First-principles data

Compound & Space group & Functional & Remark & Mixing energy relative to KTl$_3$F$_4$ and KIn$_3$F$_4$ in the Pm structure [meV per atom] \\
\hline
KTl$_2$InF$_4$ & Pm & PBEsol & doubtful: the cell and its end members may not have kept one structure & -4.148 \\